Relaxed structures from a DFT study of these cases:
- Ge on Ga's site with added H near the interface of SiO2 on the polar faces of GaN
- Ge on Ga's site near the interface of SiO2 on the polar faces of GaN

They can include metastable forms and reference structures, such as a clean host or a free molecule. Learned potentials proposed many of the starting structures, and made any amorphous part.

A periodic cell (Ga78GeH7N75O73Si33, charge +1, net moment 1 μB), relaxed in r2SCAN:
267
Lattice="11.4786 0 0 -0.4415 11.4701 0 0.483 -0.349 25.1699" pbc="T T T"
N 2.288 8.85 0.428
N 8.447 7.199 0.505
N 4.581 11.115 0.596
N 9.367 4.182 0.697
N 6.238 4.879 0.739
N 3.209 5.733 0.706
N 0.102 6.481 0.704
N 5.399 8.01 0.68
N 1.873 0.465 0.839
N 0.997 3.47 0.842
N 10.691 9.562 0.819
N 7.708 10.355 0.841
N 10.3 1.188 0.901
N 7.183 1.926 0.895
N 4.097 2.726 0.96
Ga 1.865 7.059 1.24
Ga 10.239 7.733 1.239
Ga 4.058 9.348 1.193
Ga 3.703 0.886 1.327
Ga 11.109 4.74 1.347
Ga 8.001 5.431 1.256
Ga 7.19 8.548 1.304
Ga 1.01 10.094 1.293
Ga 6.746 0.113 1.369
Ga 8.964 2.431 1.427
Ga 2.749 3.997 1.424
Ga 4.984 6.198 1.351
Ga 0.549 1.705 1.488
Ga 5.867 3.186 1.517
Ga 9.44 10.891 1.484
N 1.881 7.036 3.234
N 10.238 7.773 3.239
N 4.074 9.314 3.214
N 6.739 0.119 3.341
N 3.662 0.892 3.321
N 11.132 4.72 3.313
N 8.045 5.492 3.255
N 4.972 6.245 3.3
N 7.182 8.534 3.268
N 0.999 10.074 3.264
N 0.568 1.677 3.414
N 8.937 2.435 3.386
N 5.854 3.188 3.437
N 2.753 3.975 3.365
N 9.4 10.844 3.415
Ga 1.897 0.378 3.949
Ga 3.202 5.766 3.931
Ga 0.103 6.516 3.888
Ga 8.496 7.256 3.922
Ga 5.408 8.037 3.87
Ga 2.314 8.808 3.877
Ga 10.724 9.539 3.931
Ga 4.529 11.087 3.927
Ga 10.275 1.169 4.015
Ga 7.179 1.899 4
Ga 4.069 2.677 3.992
Ga 0.985 3.472 3.986
Ga 9.363 4.236 3.953
Ga 6.304 4.992 3.969
Ga 7.621 10.313 3.958
N 1.886 0.378 5.912
N 7.16 1.908 5.946
N 0.989 3.458 5.924
N 9.36 4.237 5.911
N 6.294 4.997 5.931
N 3.222 5.758 5.893
N 0.112 6.513 5.871
N 8.493 7.269 5.9
N 5.418 8.032 5.863
N 2.298 8.811 5.86
N 10.73 9.553 5.893
N 7.615 10.314 5.932
N 4.526 11.073 5.918
N 10.275 1.156 5.968
N 4.067 2.682 5.952
Ga 4.057 9.271 6.379
Ga 8.931 2.445 6.532
Ga 2.74 3.984 6.549
Ga 11.137 4.722 6.523
Ga 4.976 6.264 6.544
Ga 1.886 7.021 6.486
Ga 10.262 7.787 6.526
Ga 7.178 8.533 6.537
Ga 9.401 10.815 6.538
Ga 6.739 0.13 6.561
Ga 3.637 0.884 6.555
Ga 0.584 1.669 6.56
Ga 5.845 3.209 6.551
Ga 8.048 5.498 6.588
Ga 0.99 10.087 6.558
H 5.151 9.765 8.089
N 1.952 7.066 8.419
N 6.735 0.122 8.534
N 3.628 0.901 8.512
N 0.602 1.667 8.521
N 8.918 2.447 8.462
N 5.836 3.228 8.504
N 2.719 4.021 8.495
N 11.145 4.715 8.47
N 10.262 7.799 8.484
N 4.336 9.29 8.505
N 1.024 10.102 8.538
N 9.422 10.797 8.493
N 8.034 5.501 8.558
N 5.009 6.306 8.552
N 7.155 8.525 8.552
Ga 10.266 1.169 9.022
Ga 0.159 6.516 9
Ga 7.17 1.952 9.141
Ga 4.04 2.74 9.082
Ga 9.381 4.21 9.136
Ga 0.972 3.456 9.197
Ga 3.199 5.77 9.195
Ga 8.539 7.259 9.215
Ga 2.242 8.785 9.201
Ga 10.739 9.543 9.22
Ga 7.673 10.355 9.195
Ga 1.895 0.409 9.256
Ga 6.287 4.956 9.264
Ge 5.516 7.951 9.285
Ga 4.527 11.272 9.295
N 10.236 1.179 10.895
N 0.243 6.522 10.861
N 3.988 2.76 10.961
N 7.135 1.959 11.082
N 9.367 4.205 11.071
N 3.233 5.765 11.103
N 5.513 8.019 11.146
N 2.417 8.814 11.066
N 7.744 10.368 11.124
N 0.903 3.427 11.215
N 8.53 7.268 11.178
N 10.803 9.487 11.249
N 4.538 11.163 11.175
N 1.933 0.414 11.296
N 6.225 4.946 11.261
Ga 11.117 4.847 11.614
Ga 6.803 0.167 11.733
Ga 0.431 1.568 11.732
Ga 8.931 2.414 11.68
Ga 5.724 3.11 11.747
Ga 10.373 7.592 11.691
Ga 9.55 10.908 11.698
Ga 3.753 1.058 11.804
Ga 2.718 3.999 11.806
Ga 8.03 5.445 11.779
Ga 1.916 7.025 11.784
Ga 7.291 8.615 11.886
Ga 4.134 9.344 11.903
Ga 1.126 10.031 11.921
Ga 4.918 6.253 11.97
O 10.638 6.057 13.054
O 10.981 0.339 13.188
O 4.881 2.051 13.222
H 2.738 3.952 13.329
H 1.695 6.964 13.29
O 8.956 1.988 13.438
O 6.711 -0.081 13.48
O 8.191 5.319 13.563
O 7.385 8.954 13.668
O 1.467 9.762 13.667
O 4.811 6.416 13.778
Si 9.841 0.928 14.27
Si 9.614 5.589 14.252
Si 7.089 10.374 14.416
Si 4.97 2.43 14.834
O 8.539 11.101 14.753
O 6.068 3.645 14.872
O 10.152 4.251 14.948
O 3.146 8.078 14.959
Si 2.392 9.507 14.956
O 3.544 10.665 14.979
Si 3.944 6.686 15.127
O 3.516 2.91 15.341
O 2.847 5.481 15.303
O 9.638 6.839 15.277
O 10.6 1.687 15.474
O 0.992 3.517 15.67
O 6.107 10.243 15.71
O 5.45 1.206 15.757
Si 10.907 3.216 15.936
Si 2.504 4.03 15.933
O 7.395 5.838 16.031
Si 4.745 11.086 15.992
Si 6.793 4.314 16.169
O 1.524 9.603 16.303
Si 8.534 6.951 16.446
O 4.814 6.784 16.529
O 7.917 3.288 16.7
O 8.192 8.527 16.655
O 10.495 9.891 16.864
O 5.636 4.443 17.303
O 10.363 3.369 17.469
O 2.627 4.127 17.516
Si 0.49 9.61 17.515
Si 9.018 9.658 17.497
O 4.25 10.807 17.502
O 8.095 10.974 17.686
Si 5.284 5.938 17.855
O 9.135 6.479 17.871
Si 8.833 3.206 18.047
O 0.523 8.178 18.297
O 0.908 10.805 18.546
O 6.617 6.436 18.681
O 8.597 1.822 18.827
Si 2.754 4.88 18.922
O 4.072 5.831 18.912
Si 4.884 -0.164 19.032
Si 8.012 0.327 19
O 9.374 9.2 19.018
O 8.364 4.367 19.086
Si 8.148 5.975 19.061
O 6.422 0.305 19.16
O 1.466 5.816 19.204
O 3.982 1.164 19.282
Si 0.993 7.315 19.589
O 2.912 3.67 19.962
O 4.039 10.057 20.012
Si 1.194 -0.125 20.073
O 2.266 8.067 20.24
O 1.635 1.419 20.287
Si 3.119 2.109 20.287
O 8.15 11.087 20.345
Si 9.431 10.108 20.368
O 8.605 6.622 20.46
O 10.698 11.1 20.505
O 11.237 7.149 20.65
Si 2.876 9.393 20.939
O 1.696 10.493 21.068
Si 9.775 7.37 21.295
O 9.472 8.953 21.486
O 3.949 2.196 21.672
O 5.347 0.037 22.317
O 3.246 8.941 22.468
Si 4.825 1.472 22.797
O 9.67 6.75 22.821
O 5.729 8.952 23.401
O 4.915 4.462 23.497
O 11.059 4.569 23.537
O 1.117 7.638 23.496
O 6.039 2.227 23.578
O 9.755 2.215 23.621
O 8.359 4.416 23.63
O 2.317 5.032 23.552
O 6.968 6.551 23.645
O 1.11 1.189 23.724
O 7.782 -0.253 23.802
O 4.268 6.903 23.791
O 8.31 8.622 23.835
Si 2.28 8.698 23.762
O 9.908 10.64 23.825
Ga 5.596 10.694 23.756
O 3.695 1.015 23.945
Ga 6.599 3.995 23.95
Ga 0.75 5.89 23.902
Si 8.525 7.035 23.927
O 1.617 10.19 23.875
Si 9.783 3.757 24.038
Ga 10.845 0.884 24.087
Si 3.768 5.373 24.073
Si 5.73 7.548 24.072
Si 2.299 0.272 24.243
Si 8.438 10.159 24.234
H 7.637 1.548 25.038
H 1.49 3.067 24.987
H 11.114 9.336 24.971
H 4.667 2.405 25.114

A periodic cell (Ga78GeH7N75O73Si33, charge +2), relaxed in HSE06:
267
Lattice="11.4786 0 0 -0.4415 11.4701 0 0.483 -0.349 25.1699" pbc="T T T"
N 2.319 8.864 0.443
N 8.475 7.219 0.517
N 4.607 11.137 0.612
N 9.398 4.202 0.715
N 3.237 5.753 0.729
N 0.134 6.498 0.731
N 5.427 8.03 0.698
N 6.262 4.9 0.755
N 10.726 9.581 0.832
N 1.907 0.481 0.854
N 10.328 1.209 0.915
N 7.212 1.948 0.909
N 1.026 3.489 0.861
N 7.736 10.372 0.864
N 4.126 2.743 0.976
Ga 10.27 7.753 1.247
Ga 4.087 9.37 1.2
Ga 3.734 0.905 1.343
Ga 8.028 5.449 1.257
Ga 1.895 7.082 1.258
Ga 7.217 8.564 1.313
Ga 1.046 10.108 1.302
Ga 6.773 0.135 1.373
Ga 8.994 2.451 1.435
Ga 2.778 4.016 1.436
Ga 11.138 4.758 1.363
Ga 5.012 6.221 1.364
Ga 0.579 1.723 1.491
Ga 5.894 3.207 1.524
Ga 9.475 10.91 1.486
N 4.105 9.338 3.22
N 6.769 0.143 3.347
N 3.691 0.913 3.337
N 11.162 4.741 3.332
N 8.075 5.512 3.263
N 5 6.274 3.319
N 1.912 7.063 3.258
N 10.267 7.793 3.25
N 7.21 8.553 3.282
N 1.036 10.089 3.278
N 0.6 1.7 3.422
N 8.969 2.458 3.399
N 5.882 3.211 3.447
N 2.781 3.998 3.381
N 9.439 10.865 3.42
Ga 1.923 0.395 3.945
Ga 3.229 5.79 3.935
Ga 0.134 6.539 3.892
Ga 8.526 7.273 3.919
Ga 5.43 8.07 3.883
Ga 2.359 8.834 3.906
Ga 10.76 9.557 3.93
Ga 7.657 10.338 3.94
Ga 4.561 11.102 3.929
Ga 10.307 1.191 4.01
Ga 7.208 1.922 3.997
Ga 4.098 2.7 3.991
Ga 1.014 3.493 3.99
Ga 9.391 4.26 3.958
Ga 6.333 5.016 3.963
N 1.907 0.394 5.913
N 7.193 1.937 5.948
N 1.016 3.481 5.938
N 9.387 4.265 5.927
N 6.32 5.021 5.933
N 3.248 5.782 5.907
N 0.142 6.533 5.885
N 8.524 7.282 5.905
N 5.446 8.07 5.885
N 2.363 8.841 5.89
N 10.766 9.566 5.899
N 7.66 10.344 5.915
N 4.565 11.108 5.912
N 10.309 1.182 5.972
N 4.094 2.71 5.96
Ga 6.778 0.147 6.529
Ga 3.663 0.903 6.519
Ga 0.616 1.688 6.549
Ga 8.963 2.468 6.523
Ga 5.877 3.234 6.536
Ga 2.767 4.009 6.54
Ga 11.163 4.746 6.526
Ga 5.005 6.292 6.513
Ga 1.914 7.053 6.486
Ga 10.29 7.802 6.522
Ga 7.219 8.568 6.491
Ga 4.122 9.333 6.493
Ga 9.442 10.837 6.518
Ga 8.066 5.518 6.59
Ga 1.029 10.097 6.552
N 1.938 7.057 8.428
N 6.79 0.149 8.499
N 3.658 0.887 8.48
N 0.641 1.685 8.529
N 8.949 2.465 8.461
N 5.86 3.258 8.505
N 2.753 4.034 8.508
N 11.158 4.721 8.493
N 10.266 7.803 8.493
N 7.187 8.568 8.504
N 4.18 9.301 8.522
N 1.042 10.096 8.547
N 9.464 10.818 8.482
N 8.025 5.511 8.583
N 5.037 6.367 8.554
Ga 10.3 1.187 9.001
Ga 4.073 2.71 9.013
Ga 0.166 6.527 9.007
Ga 7.195 1.961 9.094
Ga 9.386 4.226 9.136
Ge 5.494 8.095 9.065
Ga 2.335 8.795 9.126
Ga 7.711 10.383 9.137
Ga 4.581 11.166 9.09
Ga 1.926 0.399 9.221
Ga 0.997 3.472 9.167
Ga 3.228 5.81 9.155
Ga 8.534 7.272 9.194
Ga 10.766 9.546 9.197
Ga 6.267 4.99 9.28
N 10.279 1.204 10.879
N 4.013 2.701 10.899
N 0.235 6.522 10.878
N 7.17 1.927 11.041
N 5.57 8.255 10.992
N 9.363 4.216 11.081
N 3.231 5.776 11.068
N 2.391 8.795 11.081
N 7.792 10.39 11.083
N 4.564 11.168 11.069
N 8.506 7.26 11.168
N 10.799 9.48 11.241
N 1.947 0.393 11.29
N 0.936 3.433 11.322
N 6.167 4.902 11.343
H 5.342 7.315 11.291
Ga 4.098 9.41 11.444
Ga 2.756 3.962 11.61
Ga 11.103 4.86 11.643
Ga 6.84 0.15 11.678
Ga 3.755 1.016 11.739
Ga 0.455 1.552 11.748
Ga 8.953 2.414 11.651
Ga 5.756 3.007 11.699
Ga 10.356 7.591 11.684
Ga 9.579 10.931 11.66
Ga 8.001 5.441 11.803
Ga 1.906 7.002 11.78
Ga 7.382 8.671 11.863
Ga 1.09 10.026 11.927
Ga 4.64 5.554 12.43
H 3.618 4.23 13.063
O 10.599 6.08 13.066
O 10.978 0.343 13.173
O 4.873 1.998 13.177
H 1.749 6.888 13.298
O 8.925 1.956 13.398
O 6.18 11.281 13.4
O 8.169 5.309 13.578
O 7.346 8.926 13.647
O 1.471 9.713 13.651
O 4.767 6.562 13.894
Si 9.814 0.915 14.24
Si 9.588 5.584 14.267
Si 7.046 10.351 14.382
O 8.491 11.091 14.678
Si 4.914 2.398 14.791
O 5.984 3.638 14.87
O 10.149 4.235 14.921
O 3.54 10.587 14.944
Si 2.322 9.503 14.993
O 3.003 8.042 15.086
O 3.429 2.882 15.215
O 2.812 5.425 15.268
Si 3.848 6.692 15.251
O 9.584 6.805 15.314
O 10.555 1.67 15.45
O 5.374 1.18 15.719
O 0.951 3.483 15.691
O 6.084 10.246 15.684
Si 10.859 3.192 15.932
Si 2.465 3.982 15.928
O 7.309 5.825 16.032
Si 4.707 11.057 15.976
Si 6.725 4.299 16.177
O 1.44 9.712 16.303
Si 8.463 6.914 16.468
O 4.701 6.757 16.644
O 7.858 3.28 16.687
O 8.126 8.486 16.678
O 10.419 9.852 16.852
O 5.576 4.412 17.31
O 10.297 3.336 17.451
O 2.656 4.088 17.496
Si 0.412 9.618 17.521
Si 8.955 9.622 17.508
O 4.207 10.793 17.48
O 8.026 10.931 17.683
Si 5.226 5.877 17.933
O 9.06 6.427 17.882
Si 8.771 3.169 18.038
O 0.511 8.172 18.267
O 0.791 10.809 18.561
O 6.564 6.374 18.731
O 8.532 1.779 18.794
Si 2.691 4.818 18.929
Si 4.824 -0.192 19.022
Si 7.948 0.289 18.993
O 4.033 5.73 18.998
O 9.341 9.188 19.022
O 8.314 4.314 19.094
O 1.408 5.781 19.132
Si 8.102 5.92 19.09
O 6.36 0.273 19.15
O 3.918 1.13 19.272
Si 0.961 7.282 19.552
O 2.773 3.597 19.953
O 3.972 10.03 19.991
Si 1.124 -0.179 20.11
O 2.258 7.987 20.205
Si 3.073 2.058 20.309
O 8.087 11.056 20.336
O 1.611 1.338 20.374
Si 9.373 10.087 20.378
O 8.587 6.568 20.474
O 10.628 11.083 20.548
O 11.205 7.139 20.614
Si 2.832 9.322 20.915
O 1.609 10.366 21.044
Si 9.752 7.345 21.288
O 9.414 8.918 21.476
O 3.963 2.197 21.648
O 5.354 0.059 22.339
O 3.236 8.891 22.435
Si 4.839 1.5 22.796
O 9.667 6.757 22.822
O 5.727 8.974 23.426
O 4.942 4.499 23.513
O 1.127 7.661 23.539
O 9.79 2.242 23.64
O 6.051 2.262 23.565
O 11.08 4.602 23.56
O 2.347 5.055 23.577
O 8.385 4.438 23.663
O 6.984 6.572 23.662
O 7.803 -0.24 23.834
O 1.133 1.188 23.752
O 4.287 6.929 23.824
Si 2.312 8.7 23.77
Ga 5.618 10.718 23.767
Ga 0.782 5.908 23.928
Si 8.54 7.05 23.941
O 8.32 8.637 23.861
O 1.704 10.212 23.878
O 9.924 10.653 23.853
O 3.712 1.068 23.954
Ga 6.622 4.019 23.956
Ga 10.866 0.899 24.098
Si 9.811 3.781 24.056
Si 3.795 5.399 24.096
Si 5.751 7.57 24.092
Si 2.338 0.293 24.261
Si 8.458 10.171 24.26
H 1.52 3.09 25.008
H 11.149 9.351 24.986
H 7.669 1.57 25.054
H 4.687 2.413 25.13

A periodic cell (Ga78GeH7N75O73Si33, charge +1, net moment 1 μB), relaxed in HSE06:
267
Lattice="11.4786 0 0 -0.4415 11.4701 0 0.483 -0.349 25.1699" pbc="T T T"
N 2.317 8.863 0.437
N 8.473 7.218 0.514
N 4.606 11.135 0.606
N 9.396 4.201 0.709
N 6.261 4.897 0.748
N 3.236 5.75 0.721
N 0.132 6.495 0.725
N 5.426 8.028 0.691
N 1.905 0.479 0.848
N 10.724 9.579 0.826
N 10.326 1.208 0.91
N 7.211 1.947 0.902
N 1.024 3.488 0.856
N 7.735 10.371 0.856
N 4.123 2.741 0.969
Ga 10.269 7.752 1.249
Ga 4.085 9.367 1.202
Ga 3.732 0.903 1.344
Ga 8.027 5.448 1.259
Ga 1.894 7.079 1.258
Ga 7.215 8.563 1.315
Ga 1.044 10.106 1.303
Ga 6.772 0.134 1.374
Ga 8.991 2.45 1.436
Ga 2.777 4.013 1.436
Ga 11.136 4.756 1.364
Ga 5.011 6.218 1.362
Ga 0.577 1.722 1.492
Ga 5.891 3.204 1.522
Ga 9.473 10.908 1.486
N 1.911 7.06 3.249
N 10.266 7.79 3.244
N 4.103 9.335 3.209
N 6.768 0.141 3.339
N 3.69 0.91 3.329
N 11.159 4.739 3.327
N 8.073 5.509 3.258
N 4.999 6.27 3.31
N 7.209 8.552 3.275
N 1.034 10.087 3.271
N 0.598 1.697 3.417
N 8.966 2.457 3.394
N 5.88 3.209 3.441
N 2.779 3.995 3.375
N 9.437 10.864 3.414
Ga 1.923 0.392 3.949
Ga 3.228 5.788 3.938
Ga 0.133 6.537 3.897
Ga 8.524 7.272 3.922
Ga 5.428 8.067 3.885
Ga 2.358 8.832 3.907
Ga 10.758 9.555 3.933
Ga 7.654 10.337 3.944
Ga 4.558 11.099 3.931
Ga 10.305 1.188 4.013
Ga 7.205 1.919 4
Ga 4.096 2.696 3.994
Ga 1.012 3.491 3.993
Ga 9.389 4.258 3.962
Ga 6.33 5.013 3.967
N 1.906 0.391 5.908
N 7.19 1.934 5.944
N 1.013 3.478 5.934
N 9.385 4.263 5.923
N 6.318 5.019 5.928
N 3.246 5.779 5.9
N 0.141 6.531 5.88
N 8.523 7.28 5.898
N 5.445 8.065 5.867
N 2.362 8.839 5.875
N 10.765 9.563 5.892
N 7.657 10.342 5.908
N 4.563 11.104 5.898
N 10.307 1.18 5.967
N 4.092 2.705 5.955
Ga 6.769 0.142 6.539
Ga 3.664 0.894 6.529
Ga 8.959 2.465 6.527
Ga 5.873 3.232 6.542
Ga 2.766 4.006 6.545
Ga 11.162 4.744 6.532
Ga 5.004 6.294 6.522
Ga 1.915 7.055 6.492
Ga 10.287 7.8 6.526
Ga 7.213 8.565 6.497
Ga 4.123 9.328 6.499
Ga 9.44 10.834 6.521
Ga 0.615 1.685 6.555
Ga 8.063 5.517 6.594
Ga 1.031 10.091 6.559
N 1.94 7.061 8.424
N 6.778 0.143 8.495
N 3.66 0.875 8.479
N 0.637 1.683 8.525
N 8.945 2.464 8.459
N 5.856 3.257 8.502
N 2.751 4.027 8.504
N 11.156 4.72 8.492
N 5.034 6.366 8.541
N 10.263 7.801 8.488
N 7.183 8.567 8.489
N 4.182 9.293 8.484
N 1.046 10.09 8.536
N 9.464 10.816 8.475
N 8.022 5.51 8.579
Ga 10.295 1.183 9.004
Ga 4.07 2.698 9.017
Ga 0.171 6.531 9.009
Ga 7.186 1.953 9.098
Ga 9.382 4.225 9.14
Ge 5.482 8.104 9.091
Ga 7.705 10.381 9.131
Ga 4.568 11.126 9.134
Ga 1.925 0.39 9.22
Ga 0.995 3.469 9.174
Ga 3.228 5.81 9.15
Ga 8.525 7.277 9.195
Ga 2.364 8.803 9.16
Ga 10.773 9.545 9.197
Ga 6.257 4.993 9.281
N 10.272 1.201 10.88
N 4.006 2.694 10.9
N 0.231 6.518 10.877
N 7.169 1.931 11.038
N 5.585 8.242 10.965
N 9.359 4.216 11.081
N 3.223 5.765 11.058
N 2.404 8.798 11.064
N 7.788 10.395 11.069
N 4.561 11.135 11.064
N 8.509 7.261 11.168
N 10.798 9.483 11.233
N 1.939 0.388 11.277
N 0.93 3.427 11.314
N 6.163 4.902 11.343
H 5.396 7.293 11.262
Ga 2.751 3.955 11.619
Ga 11.103 4.86 11.64
Ga 6.805 0.137 11.653
Ga 3.766 0.981 11.702
Ga 0.453 1.541 11.742
Ga 8.946 2.409 11.654
Ga 5.749 3.002 11.701
Ga 10.356 7.598 11.672
Ga 9.572 10.924 11.656
Ga 7.998 5.445 11.801
Ga 1.918 7.033 11.76
Ga 7.349 8.674 11.835
Ga 4.114 9.372 11.861
Ga 1.12 10.001 11.904
Ga 4.629 5.577 12.41
H 3.578 4.238 13.066
O 10.608 6.071 13.072
O 10.975 0.345 13.173
O 4.872 2.021 13.182
H 1.763 6.86 13.277
O 6.7 -0.064 13.41
O 8.965 2.002 13.414
O 8.171 5.311 13.579
O 7.358 8.982 13.62
O 1.423 9.713 13.661
O 4.79 6.496 13.929
Si 9.826 0.93 14.244
Si 9.59 5.589 14.267
Si 7.057 10.4 14.364
O 8.506 11.116 14.716
Si 4.915 2.41 14.788
O 5.993 3.642 14.884
O 10.14 4.253 14.959
Si 2.317 9.503 14.973
O 3.495 10.629 14.975
O 3.033 8.058 15.078
O 3.434 2.906 15.223
O 2.792 5.451 15.309
Si 3.854 6.696 15.257
O 9.577 6.819 15.309
O 10.573 1.679 15.46
O 5.362 1.198 15.734
O 0.951 3.499 15.712
O 6.072 10.267 15.652
Si 10.861 3.2 15.946
Si 2.467 3.995 15.94
O 7.309 5.829 16.043
Si 4.698 11.072 15.969
Si 6.726 4.302 16.185
O 1.434 9.67 16.298
Si 8.462 6.921 16.465
O 7.861 3.286 16.705
O 4.701 6.766 16.66
O 8.117 8.491 16.684
O 10.414 9.857 16.866
O 5.582 4.417 17.325
O 10.303 3.332 17.471
O 2.666 4.077 17.512
Si 0.413 9.609 17.515
Si 8.945 9.626 17.51
O 4.234 10.791 17.487
O 8.017 10.935 17.697
Si 5.228 5.883 17.94
O 9.061 6.433 17.882
Si 8.776 3.174 18.051
O 0.497 8.17 18.281
O 0.806 10.802 18.551
O 6.566 6.38 18.744
O 8.533 1.786 18.814
Si 2.699 4.817 18.936
Si 4.83 -0.188 19.023
Si 7.948 0.296 19.008
O 4.039 5.73 19.011
O 9.322 9.184 19.026
O 8.323 4.322 19.107
O 1.414 5.78 19.137
Si 8.106 5.928 19.091
O 6.362 0.285 19.18
O 3.918 1.133 19.265
Si 0.964 7.28 19.556
O 2.773 3.6 19.967
O 3.973 10.035 19.995
Si 1.13 -0.182 20.097
O 2.263 7.987 20.204
Si 3.075 2.058 20.305
O 8.092 11.06 20.349
O 1.613 1.335 20.366
Si 9.374 10.087 20.376
O 8.592 6.577 20.475
O 10.631 11.085 20.528
O 11.214 7.13 20.625
Si 2.833 9.323 20.915
O 1.606 10.364 21.041
Si 9.759 7.347 21.292
O 9.434 8.923 21.478
O 3.967 2.189 21.644
O 5.355 0.052 22.34
O 3.235 8.891 22.435
Si 4.84 1.493 22.794
O 9.669 6.757 22.824
O 5.728 8.97 23.418
O 4.942 4.497 23.505
O 1.127 7.659 23.533
O 9.794 2.242 23.63
O 6.052 2.26 23.557
O 11.078 4.601 23.553
O 2.347 5.056 23.569
O 1.133 1.186 23.744
O 8.383 4.432 23.652
O 6.985 6.572 23.658
O 7.803 -0.243 23.824
O 4.288 6.926 23.817
Si 2.31 8.699 23.77
Ga 5.617 10.713 23.772
O 9.922 10.655 23.845
O 3.71 1.065 23.948
Ga 0.781 5.905 23.928
Si 8.54 7.052 23.941
O 8.322 8.638 23.852
O 1.7 10.211 23.871
Ga 6.62 4.016 23.955
Ga 10.866 0.899 24.098
Si 9.81 3.78 24.052
Si 3.795 5.397 24.092
Si 5.751 7.569 24.089
Si 2.336 0.291 24.258
Si 8.458 10.172 24.256
H 7.668 1.568 25.047
H 1.516 3.088 25.004
H 11.147 9.348 24.981
H 4.683 2.412 25.124
